DFT results

NiCoFe3 (110) surface (P4mm), 5.2 Å thick film / GGA-PBEsol / surface energy σ: 2.78 J m-2